Computed values

Task: estimate the DFT (r2SCAN) result for F on O's site next to interstitial F in InGaZnO4 (space group P2/m) (with its cations ordered, on the O site with 2 Ga + 2 Zn neighbours at a mean 1.99 Å, net spin 1 μB at charge +1 and 0 μB at charge 0) (remark: one charge would lose its carrier to a band; such values missed their lab check).
Answer: effective phonon energy at charge +1, +1/0 configuration coordinate 12 meV, structural relaxation energy of the q = 0 state from the atomic positions of the q = +1 state 0.38 eV, HR factor, q = 0, starting at the q = +1 geometry 10, effective phonon energy at charge 0, +1/0 configuration coordinate 19 meV and emission FWHM at 0 K for electron capture in charge state +1 0.35 eV

Q: What does hybrid DFT (HSE06) give for a La$_\text{Hf}$ center in HfZrO$_{4}$ (space group Pc) (total spin moment of 3 μB in the +2 charge state and 2 μB in the +1 charge state) (remark: the same atoms are lower as another defect; the spin is unsure; such values missed their lab check)?
A: The effective phonon energy at charge +2, +2/+1 configuration coordinate is 28 meV, the structural relaxation energy of the q = +1 state from the atomic positions of the q = +2 state is 1.26 eV, the HR factor, q = +1, starting at the q = +2 geometry is 35, the effective phonon energy at charge +1, +2/+1 configuration coordinate is 30 meV and the emission FWHM at 0 K for electron capture in charge state +2 is 0.55 eV.

Q: What does hybrid DFT (HSE06) give for a Cd$_\text{Mg}$ center in B1 MgO (total spin moment of 1 μB in the +1 charge state and 0 μB in the 0 charge state) (remark: such values missed their lab check)?
A: The effective phonon energy at charge +1, +1/0 configuration coordinate is 60 meV, the structural relaxation energy of the q = 0 state from the atomic positions of the q = +1 state is 0.90 eV, the HR factor, q = 0, starting at the q = +1 geometry is 12, the effective phonon energy at charge 0, +1/0 configuration coordinate is 68 meV and the emission FWHM at 0 K for electron capture in charge state +1 is 0.64 eV.

Q: What does hybrid DFT (HSE06) give for a Va$_\text{Al}$ center in rhombohedral perovskite LaAlO$_{3}$ (total spin moment of 1 μB in the 0 charge state and 0 μB in the -1 charge state) (remark: the same atoms are lower as another defect; one charge is never the lowest (negative U); such values missed their lab check)?
A: The effective phonon energy at charge 0, 0/-1 configuration coordinate is 21 meV, the structural relaxation energy of the q = -1 state from the atomic positions of the q = 0 state is 1.59 eV, the HR factor, q = -1, starting at the q = 0 geometry is 49, the effective phonon energy at charge -1, 0/-1 configuration coordinate is 28 meV and the emission FWHM at 0 K for electron capture in charge state 0 is 0.51 eV.

Q: What does DFT (r2SCAN) give for N$_\text{O}$–Va$_\text{O}$ in α-Al$_{2}$O$_{3}$ (space group R-3c) (spin-polarized, total moment 0 μB at charge state +3 and 1 μB at charge state +2, not the lowest-energy structure but a metastable one at charge state +2) (remark: it has rearranged away from the named sites; one vibration describes it poorly; such values missed their lab check)?
A: The effective phonon energy at charge +3, +3/+2 configuration coordinate is 42 meV, the HR factor, q = +2, starting at the q = +3 geometry is 82, the effective phonon energy at charge +2, +3/+2 configuration coordinate is 54 meV and the emission FWHM at 0 K for electron capture in charge state +3 is 0.54 eV.

Q: What does hybrid DFT (HSE06) give for a substitutional vanadium impurity at the Y site in cubic Y$_{2}$O$_{3}$ (Y site in a shell of 6 O, mean radius 2.28 Å, charge states +3 and +2 with net moments of 1 μB and 0 μB respectively) (remark: such values missed their lab check)?
A: The effective phonon energy at charge +3, +3/+2 configuration coordinate is 30 meV, the structural relaxation energy of the q = +2 state from the atomic positions of the q = +3 state is 1.35 eV, the HR factor, q = +2, starting at the q = +3 geometry is 38, the effective phonon energy at charge +2, +3/+2 configuration coordinate is 31 meV and the emission FWHM at 0 K for electron capture in charge state +3 is 0.55 eV.

Task: estimate the DD-r2SCAN result for a H$_\text{i}$ center in cuprite Cu$_{2}$O (spin-polarized, total moment 1 μB at charge state 0 and 0 μB at charge state -1, not the lowest-energy structure but a metastable one at charge state 0) (remark: one vibration describes it poorly; such values missed their lab check).
Answer: effective phonon energy at charge 0, 0/-1 configuration coordinate 15 meV, HR factor, q = -1, starting at the q = 0 geometry 15, effective phonon energy at charge -1, 0/-1 configuration coordinate 15 meV and emission FWHM at 0 K for electron capture in charge state 0 0.13 eV

Task: estimate the hybrid DFT (HSE06) result for Te$_\text{As}$–Va$_\text{Ga}$ in zinc-blende GaAs (space group F-43m) (total spin moment of 2 μB in the 0 charge state and 1 μB in the -1 charge state) (remark: such values missed their lab check).
Answer: effective phonon energy at charge 0, 0/-1 configuration coordinate 10 meV, structural relaxation energy of the q = -1 state from the atomic positions of the q = 0 state 0.18 eV, HR factor, q = -1, starting at the q = 0 geometry 13, effective phonon energy at charge -1, 0/-1 configuration coordinate 13 meV and emission FWHM at 0 K for electron capture in charge state 0 0.12 eV

Task: estimate the HISS result for a Ga$_\text{Sb}$ center in zinc-blende GaSb (space group F-43m) (total spin moment of 1 μB in the -1 charge state and 0 μB in the -2 charge state) (remark: such values missed their lab check).
Answer: effective phonon energy at charge -1, -1/-2 configuration coordinate 12 meV, structural relaxation energy of the q = -2 state from the atomic positions of the q = -1 state 0.17 eV, HR factor, q = -2, starting at the q = -1 geometry 9.5, effective phonon energy at charge -2, -1/-2 configuration coordinate 18 meV and emission FWHM at 0 K for electron capture in charge state -1 0.14 eV

Task: estimate the DFT (r2SCAN) result for N$_\text{O}$–H$_\text{i}$ in β-Ga$_{2}$O$_{3}$ (space group C2/m) (O site with 3 Ga ligands, mean bond length 1.87 Å, net spin moment 0 μB when the charge is +2 and 1 μB when it is +1, metastable geometry at charge +1) (remark: one charge is never the lowest (negative U); the pair isn't bound at some charges; such values missed their lab check).
Answer: effective phonon energy at charge +2, +2/+1 configuration coordinate 72 meV and effective phonon energy at charge +1, +2/+1 configuration coordinate 34 meV

Task: estimate the DFT (r2SCAN) result for a B$_\text{C}$ center in 3C-SiC (space group F-43m) (total spin moment of 1 μB in the 0 charge state and 0 μB in the -1 charge state) (remark: such values missed their lab check).
Answer: effective phonon energy at charge 0, 0/-1 configuration coordinate 53 meV, structural relaxation energy of the q = -1 state from the atomic positions of the q = 0 state 0.32 eV, HR factor, q = -1, starting at the q = 0 geometry 4.4, effective phonon energy at charge -1, 0/-1 configuration coordinate 65 meV and emission FWHM at 0 K for electron capture in charge state 0 0.40 eV

Task: estimate the DFT (r2SCAN) result for N on O's site in hexagonal La2O3 (space group P-3m1) (net spin 0 μB at charge +7 and 1 μB at charge +6, in a metastable form at charge +7) (remark: it has rearranged away from the named sites; one charge is never the lowest (negative U); an unsure charge correction; one charge would lose its carrier to a band; such values missed their lab check).
Answer: effective phonon energy at charge +7, +7/+6 configuration coordinate 28 meV, structural relaxation energy of the q = +6 state from the atomic positions of the q = +7 state 1.40 eV, HR factor, q = +6, starting at the q = +7 geometry 37, effective phonon energy at charge +6, +7/+6 configuration coordinate 34 meV and emission FWHM at 0 K for electron capture in charge state +7 0.51 eV

Q: What does DFT (r2SCAN) give for a N$_\text{O}$ center in tetragonal rutile SnO$_{2}$ (total spin moment of 0 μB in the +5 charge state and 1 μB in the +4 charge state) (remark: it has rearranged away from the named sites; the same atoms are lower as another defect; an unsure charge correction; one charge would lose its carrier to a band; such values missed their lab check)?
A: The effective phonon energy at charge +5, +5/+4 configuration coordinate is 23 meV, the structural relaxation energy of the q = +4 state from the atomic positions of the q = +5 state is 1.43 eV, the HR factor, q = +4, starting at the q = +5 geometry is 48 and the effective phonon energy at charge +4, +5/+4 configuration coordinate is 26 meV.

Q: What does DFT (r2SCAN) give for S$_\text{O}$–Zr$_\text{Si}$ in α-quartz SiO$_{2}$ (space group P3$_{2}$21) (spin-polarized, total moment 0 μB at charge state +2 and 1 μB at charge state +1, not the lowest-energy structure but a metastable one at charge state +2) (remark: it has rearranged away from the named sites; one vibration describes it poorly; such values missed their lab check)?
A: The effective phonon energy at charge +2, +2/+1 configuration coordinate is 37 meV, the HR factor, q = +1, starting at the q = +2 geometry is 150, the effective phonon energy at charge +1, +2/+1 configuration coordinate is 20 meV and the emission FWHM at 0 K for electron capture in charge state +2 is 0.77 eV.

Task: estimate the DFT (r2SCAN) result for a Sn$_\text{P}$ center in 3C-GaP (total spin moment of 2 μB in the +1 charge state and 1 μB in the 0 charge state) (remark: the spin is unsure; such values missed their lab check).
Answer: effective phonon energy at charge +1, +1/0 configuration coordinate 18 meV, structural relaxation energy of the q = 0 state from the atomic positions of the q = +1 state 0.16 eV, HR factor, q = 0, starting at the q = +1 geometry 6.7, effective phonon energy at charge 0, +1/0 configuration coordinate 22 meV and emission FWHM at 0 K for electron capture in charge state +1 0.16 eV